Simulation summary

aqueous conversion of [Ce(C8H4O4)(H2O)8]⁺ (tricapped trigonal prismatic, doublet, ligand bound by 1 carboxyl O) to [Ce(C8H4O4)(H2O)6]⁺ (square antiprismatic, doublet, ligand bound by 2 carboxyl O), balanced by liquid water; ligand, in any protonation state: phthalate by r²SCAN-D4/SMD//B3LYP-D4 with no outer waters (remark: not checked against measurements; Ce's f orbital was held fixed, which can move it by several kJ/mol) -> standard-state Gibbs free energy change (25 °C) -7.4 kJ mol⁻¹
vacuum-separated ZrO$_2$ (101) slab containing 8 cation planes and constructed from the non-centrosymmetric orthorhombic structure (space group Pca2_1), polar direction c, 37 Å² surface cell with 1 H⁺ attached to the negative face and 1 F⁻ to the positive face by r²SCAN+rVV10 (remark: not checked against measurements; the bare film is only metastable; sensitive to the arrangement of H) -> ΔIP vs. bare film (bulk VBM reference, mean of both surfaces) -0.26 eV
bare monoclinic HfO2(001), C atom (bonded to 3 H and Si; one of 2 alike) of intact adsorbed SiMe2(NMe2)2, coverage 0.95 per nm² by r²SCAN+rVV10 (remark: the surface is metastable, as it has a lower form; a bond of the surface opens) -> carbon–hydrogen bond length 1.09 Å, carbon–silicon bond length 1.86 Å, height z (z = 0 at the top heavy atom of the adsorbate-free surface) 3.2 Å
gas-phase dissociative electron attachment e⁻ + CrCp(NH2) → Cr(NH2)⁻ + Cp by ωB97M-V//ωB97X-D3(BJ) (remark: not checked against measurements) -> thermodynamic energy threshold E$_{thr}$ at 0 K 2.89 eV